DFT results

At the r²SCAN level, Al3Dy(10-11) surface (R-3m) (terminated by Dy over Al) shows a work function of 3.68 eV.
According to r²SCAN, Al2Pt3Zr(10-10) surface (P63/mmc) (terminated by PtAl over ZrPt) has a work function of 4.60 eV.